Computed values

Calculations on YLuV2Se8 (I-4) (+0.75% biaxial strain in the (001) plane) with DFT (PBEsol) (remark: without LO-TO splitting) yield a highest phonon wavenumber at q = 0 (without LO–TO splitting) of 337 cm-1.